Task: estimate the PBEsol result for Ga3P2Sb [I-4m2, tetragonal] (biaxial ε∥ = +1.6%, (001) plane).
Answer: energy relative to the unstrained cell 3.871 meV/atom and mean in-plane stress, positive in tension 1.766 GPa

Task: estimate the PET-OMAD-S (machine-learned potential) result for YInSc2Al2N6 [Cm] (+3% shear strain between [001] and [010]).
Answer: energy relative to the unstrained cell 4.613 meV/atom and shear stress 4.488 GPa

Task: estimate the r²SCAN+rVV10 result for alpha-Mg2C3 (biaxial ε∥ = -3.6%, (001) plane).
Answer: energy relative to the unstrained cell 20.86 meV/atom and mean in-plane stress, positive in tension -7.191 GPa

Q: What does LDA give for In2TeS [Pmn21] (-1% uniaxial strain along [001]) (remark: doubtful: it relaxed to a cell whose proportions differ from the given one's by over 8%)?
A: The energy relative to the unstrained cell is 0.694 meV/atom and the uniaxial stress, positive in tension is -0.825 GPa.